{"formula": "ScZr2Au6", "sg": "#12", "xc": "DFT (r2SCAN)", "interband ε2 (0.5 eV)": 46, "interband ε2 (0.75 eV)": 33, "interband ε2 (1 eV)": 23, "interband ε2 (1.25 eV)": 20, "interband ε2 (1.5 eV)": 19, "interband ε2 (2 eV)": 20}
{"formula": "FeIr2", "sg": "#164", "xc": "DFT (r2SCAN)", "interband ε2 (0.5 eV)": 131, "interband ε2 (0.75 eV)": 81, "interband ε2 (1 eV)": 76, "interband ε2 (1.25 eV)": 55, "interband ε2 (1.5 eV)": 46, "interband ε2 (2 eV)": 27}
{"formula": "ScZrNS", "sg": "#160", "xc": "DFT (r2SCAN)", "interband ε2 (3 eV)": 5.4, "interband ε2 (5 eV)": 7.6}
{"formula": "La2NiIrB2N2", "sg": "P-4m2", "xc": "DFT (r2SCAN)", "interband ε2 (0.5 eV)": 23, "interband ε2 (0.75 eV)": 22, "interband ε2 (1 eV)": 17, "interband ε2 (1.25 eV)": 9.6, "interband ε2 (1.5 eV)": 6.9, "interband ε2 (2 eV)": 9.3}
{"formula": "Hf2NiSi2", "sg": "#12", "xc": "DFT (r2SCAN)", "interband ε2 (0.5 eV)": 49, "interband ε2 (0.75 eV)": 30, "interband ε2 (1 eV)": 27, "interband ε2 (1.25 eV)": 22, "interband ε2 (1.5 eV)": 20, "interband ε2 (2 eV)": 21}
{"formula": "La6As3TeSe2", "sg": "#12", "xc": "r2SCAN+rVV10", "interband ε2 (3 eV)": 4.9, "interband ε2 (5 eV)": 7.9}
{"formula": "Ca4Au3Si", "sg": "#25", "xc": "DFT (r2SCAN)", "interband ε2 (0.5 eV)": 61, "interband ε2 (0.75 eV)": 43, "interband ε2 (1 eV)": 29, "interband ε2 (1.25 eV)": 17, "interband ε2 (1.5 eV)": 10, "interband ε2 (2 eV)": 12}
{"formula": "Ca4AuInN2", "sg": "#38", "xc": "DFT (r2SCAN)", "interband ε2 (3 eV)": 6.9, "interband ε2 (5 eV)": 3.8}
{"formula": "YAgAu2", "sg": "#225", "xc": "DFT (r2SCAN)", "interband ε2 (0.5 eV)": 36, "interband ε2 (0.75 eV)": 44, "interband ε2 (1 eV)": 57, "interband ε2 (1.25 eV)": 29, "interband ε2 (1.5 eV)": 15, "interband ε2 (2 eV)": 6.2}
{"formula": "CaRh6SiSb3", "sg": "#187", "xc": "DFT (r2SCAN)", "interband ε2 (3 eV)": 14, "interband ε2 (5 eV)": 7.8}
{"formula": "YZr2In", "sg": "Cmcm", "xc": "DFT (r2SCAN)", "interband ε2 (0.5 eV)": 62, "interband ε2 (0.75 eV)": 51, "interband ε2 (1 eV)": 39, "interband ε2 (1.25 eV)": 28, "interband ε2 (1.5 eV)": 24, "interband ε2 (2 eV)": 13}
{"formula": "Ta2NbB6", "sg": "#191", "xc": "DFT (r2SCAN)", "interband ε2 (3 eV)": 7.0, "interband ε2 (5 eV)": 9.8}
{"formula": "Ca2Sc2Bi2P", "sg": "#139", "xc": "r2SCAN+rVV10", "interband ε2 (0.5 eV)": 12, "interband ε2 (0.75 eV)": 7.2, "interband ε2 (1 eV)": 6.0, "interband ε2 (1.25 eV)": 7.6, "interband ε2 (1.5 eV)": 8.3, "interband ε2 (2 eV)": 11}
{"formula": "Ti2FeRh", "sg": "#225", "xc": "DFT (r2SCAN)", "interband ε2 (3 eV)": 19, "interband ε2 (5 eV)": 12}
{"formula": "NbPtAuZn", "sg": "#99", "xc": "DFT (r2SCAN)", "interband ε2 (3 eV)": 14, "interband ε2 (5 eV)": 11}
{"formula": "RuIrP", "sg": "#216", "xc": "DFT (r2SCAN)", "interband ε2 (0.5 eV)": 46, "interband ε2 (0.75 eV)": 52, "interband ε2 (1 eV)": 17, "interband ε2 (1.25 eV)": 9.7, "interband ε2 (1.5 eV)": 5.4, "interband ε2 (2 eV)": 5.0}
{"formula": "FeRuIrGe", "sg": "#216", "xc": "DFT (r2SCAN)", "interband ε2 (0.5 eV)": 8.2, "interband ε2 (0.75 eV)": 12, "interband ε2 (1 eV)": 16, "interband ε2 (1.25 eV)": 17, "interband ε2 (1.5 eV)": 18, "interband ε2 (2 eV)": 27}
{"formula": "Ca5MgAu6", "sg": "#71", "xc": "DFT (r2SCAN)", "interband ε2 (3 eV)": 5.4, "interband ε2 (5 eV)": 4.4}
{"formula": "RhPdGa2", "sg": "C2/m", "xc": "DFT (r2SCAN)", "interband ε2 (0.5 eV)": 68, "interband ε2 (0.75 eV)": 32, "interband ε2 (1 eV)": 21, "interband ε2 (1.25 eV)": 18, "interband ε2 (1.5 eV)": 20, "interband ε2 (2 eV)": 18}
{"formula": "CaIrSn3", "sg": "#107", "xc": "DFT (r2SCAN)", "interband ε2 (0.5 eV)": 52, "interband ε2 (0.75 eV)": 29, "interband ε2 (1 eV)": 30, "interband ε2 (1.25 eV)": 54, "interband ε2 (1.5 eV)": 25, "interband ε2 (2 eV)": 18}
{"formula": "YbMgF4", "sg": "#15", "xc": "DFT (r2SCAN)", "interband ε2 (0.5 eV)": 1.2, "interband ε2 (0.75 eV)": 0.44, "interband ε2 (1 eV)": 0.27, "interband ε2 (1.25 eV)": 0.23, "interband ε2 (1.5 eV)": 0.26, "interband ε2 (2 eV)": 0.45}
{"formula": "Mn3Ir", "sg": "#194", "xc": "DFT (r2SCAN)", "interband ε2 (3 eV)": 19, "interband ε2 (5 eV)": 9.2}
{"formula": "ZrSbSe", "sg": "#71", "xc": "DFT (r2SCAN)", "interband ε2 (3 eV)": 17, "interband ε2 (5 eV)": 12}
{"formula": "ZrTiZnN", "sg": "#63", "xc": "DFT (r2SCAN)", "interband ε2 (0.5 eV)": 57, "interband ε2 (0.75 eV)": 36, "interband ε2 (1 eV)": 27, "interband ε2 (1.25 eV)": 24, "interband ε2 (1.5 eV)": 22, "interband ε2 (2 eV)": 24}